MS2 predicts that FeCoB2 (space group Pmn21) has a D(E) averaged from about 0.2 eV below to about 0.2 eV above EF of 0.407 states/eV per atom, a spin polarization P close to the Fermi level of -37.96 % and a maximum spin magnetic moment on a single atom of 1.465 μ_B.
DFT-PBEsol predicts that alpha-Ta2C (space group P-3m1) has a D(E) averaged from about 0.2 eV below to about 0.2 eV above EF of 0.239 states/eV per atom and a Fermi velocity averaged over the Fermi surface of 3.995 10⁵ m/s.
DFT-PBEsol gives HfSiC2 (space group Pmm2) a D(E) averaged from about 0.2 eV below to about 0.2 eV above EF of 0.374 states/eV per atom.
DFT-PBE predicts that FeCoNi (space group P3m1) (+2.4% shear strain between [0001] and [1-100]) has a D(E) averaged from about 0.2 eV below to about 0.2 eV above EF of 1.228 states/eV per atom, a Fermi velocity averaged over the Fermi surface of 2.433 10⁵ m/s, a spin polarization P close to the Fermi level of -72.57 %, a maximum spin magnetic moment on a single atom of 2.499 μ_B, a strain energy of 0.442 meV per atom and a shear stress τ of 0.464 GPa.